Computed values

N on O's site next to interstitial F in monoclinic HfO2 in P21/c (charge -1, spin 1/2, on the O site with 3 Hf at a mean 2.08 Å, about C1 symmetry, nucleus: Hf with 7 O at 2.04 to 2.25 Å, 4.37 Å from the atom with the most spin) was studied in PBEsol on HSE06 geometries (remark: this charge is never the stable one; the isotropic part lacks core polarization), where its ¹⁷⁷Hf isotropic hyperfine parameter a_iso equals 9.19 MHz and its axial hyperfine constant b of hafnium-177 with A∥ = a + 2b equals 1.46 MHz.